DFT results

amorphous In-Ga-Zn-O (In:Ga:Zn = 2:1:1), O atom (bonded to 1 In, 1 Ga and 2 Zn at 1.88 to 2.23 Å), melt-quench model no. 5, without defects | r2SCAN with semicore states (remark: such values missed their lab check; a learned potential made the glass; the sign means little, as η is near 1) | ¹⁷O quadrupolar coupling constant C_Q: 1.23 MHz